rhombohedral CsNaTlSb (R3m, No. 160) by r2SCAN+rVV10 => ΔE(VB1–VB2) 0.46 eV